First-principles data

When the Σ5 (430)/(100)[001] asymmetric tilt grain boundary in fluorite NiSi2 is calculated with r²SCAN, the shortest Ni-Ni distance is 2.51 Å, the shortest Ni-Si distance is 2.24 Å and the shortest Si-Si distance is 2.38 Å.